[ωB97M-V//r²SCAN+rVV10] Si0.5Ge0.5(100)-(2×1), with one H on each dimer atom, inhibitor layer of aniline (bound by aniline → C6H6N* + H*, opening a bond of the surface), 1.22 nm² cell (remark: r2SCAN+rVV10 missed its lab check on layers' densities and losses; this layer may not form): reaction energy per added molecule from 0 to 0.8 per nm² = -0.68 eV, reaction energy per added molecule from 0.8 to 1.6 per nm² = -1.04 eV, reaction energy per added molecule from 1.6 to 2.4 per nm² = -0.55 eV, reaction energy per added molecule from 2.4 to 3.3 per nm² = -0.63 eV
[ωB97M(2) with measured sublimation enthalpies and rev-vdW-DF2's formation energy of the solid] reaction PtCl2(CO)2(g) + 2 SiH3CH3(g) → PtSi(s) + SiCl2(g) + 2 CO(g) + 3 H2(g) + 2 CH3(g) (remark: the same calculation in ωB97M-V missed its lab check): ΔrH(298 K) = 3.16 eV
[DFT-LDA] cubic (zinc blende) GaN with 12.5 cation% substitutional Zn and compensating N vacancies (4.17% of N sites), fully relaxed, single Ga42Zn6N46 SQS (remark: not checked against measurements): lattice constant a = 4.483 Å
[B3LYP-D4/C-PCM with no outer waters] [Ce(C2O4)(H2O)6]⁺(aq), dodecahedral, doublet, ligand bound by 2 carboxyl O; ligand, in any protonation state: oxalate: shortest distance from Ce to a coordinated carboxyl O atom = 2.418 Å, d_max(Ce–O_carboxyl) = 2.457 Å, shortest Ce–Ow bond distance = 2.581 Å, maximum Ce–O distance to coordinated water = 2.619 Å